First-principles data

Crystal, Symmetry, System, Functional, G0W0 quasiparticle weight at the Fermi level (r2SCAN starting point), G0W0 band narrowing at the Fermi level (r2SCAN starting point) [%], Occupied quasiparticle bandwidth from one-shot GW on r2SCAN [eV]
Ti2GeC MAX phase, P63/mmc, start: r²SCAN, G0W0@r2SCAN, 0.69, -1, 6.47
L21 AlCo2Cr, -, start: r²SCAN, G0W0@r2SCAN, 0.60, 6, 10.46
HfSc2Se4, Cmmm, start: r²SCAN, G0W0@r2SCAN, 0.65, -1, 1.31
N4ScZr4, I4/m, start: r²SCAN, G0W0@r2SCAN, 0.71, -2, 2.84